| formula | space group | functional | remark | excess enthalpy over a mechanical mixture of F-43m ZrAuIn and F-43m ZrCuIn [meV per atom] |
|---|---|---|---|---|
| tetragonal Zr2CuAuIn2 | P-4m2 | LDA | doubtful: it includes the strain energy of another functional's geometry | 13.54 |